DFT results

r2SCAN with HSE06 band edges run on cubic Ga3AlP4 [P-43m], substitutional B on the P site, an ordered alloy, with the pure elements as reservoirs (remark: not checked against measurements) finished: defect formation energy at mid-gap = 2.91 eV, lowest-formation-energy charge state at midgap = -2 e
r2SCAN+rVV10 with HSE06 band edges run on aluminum antimonide (AlSb), substitutional Cd on the Al site, with the pure elements as reservoirs (remark: not checked against measurements) finished: defect formation energy at mid-gap = 0.57 eV, lowest-formation-energy charge state at midgap = -1 e